PET-OMat-S (machine-learned potential) run on cuprite cuprous oxide, uniaxial [001] strain of +1% finished: energy relative to the unstrained cell = -0.103 meV/atom, uniaxial stress, positive in tension = -0.230 GPa
PET-OMat-S (machine-learned potential) run on potassium tantalate (KTaO3) in Pm-3m, no. 221, (001)-plane biaxial strain: -1.2% finished: energy relative to the unstrained cell = 5.540 meV/atom, mean in-plane stress, positive in tension = -5.852 GPa
DFT-LDA run on B1 strontium telluride, (111)-plane biaxial strain: +3.6% finished: energy relative to the unstrained cell = 14.81 meV/atom, mean in-plane stress, positive in tension = 1.984 GPa
PET-MAD-S 1.6 (machine-learned potential) run on calcium oxide (CaO), (001)-plane biaxial strain: +2.4% finished: energy relative to the unstrained cell = 10.97 meV/atom, mean in-plane stress, positive in tension = 4.996 GPa
PET-OMat-S (machine-learned potential) run on diyttrium carbide (Y2C) in R-3m, no. 166, (0001)-plane biaxial strain: +4.5% finished: energy relative to the unstrained cell = 42.66 meV/atom, mean in-plane stress, positive in tension = 6.328 GPa
PET-OMAD-S (machine-learned potential) run on calcite CaCO3 in R-3c, -0.8% biaxial strain in the (0001) plane finished: energy relative to the unstrained cell = 0.709 meV/atom, mean in-plane stress, positive in tension = -1.192 GPa
DFT-LDA run on AlB2P2As in I-4m2, no. 119, uniaxial [001] strain of +1.5% finished: energy relative to the unstrained cell = 2.279 meV/atom, uniaxial stress, positive in tension = 3.350 GPa
MEAM (force field) run on copper (Cu), (001)-plane biaxial strain: +0.75% finished: energy relative to the unstrained cell = 0.490 meV/atom, mean in-plane stress, positive in tension = 0.878 GPa